At the HSE06 (relaxed in HSE06) level, F_i in low-density a-InGaZnO4 (ρ = 4.75 g/cm³) (remark: a learned potential made the glass; not checked against measurements; a lower hop is often missed; one hop doesn't show how mobile it is) shows a σ(E_a) over sites, lowest single hop of F, q = -1 of 0.44 eV.
At the hybrid DFT (HSE06) level, Cl_O in amorphous In-Ga-Zn-O (In:Ga:Zn = 2:3:1) (remark: a learned potential made the glass; not checked against measurements; a lower hop is often missed; one hop doesn't show how mobile it is; the sites that gave a value needn't be typical) shows a σ(E_a) over sites, lowest single hop of Cl, q = +1 of 0.37 eV.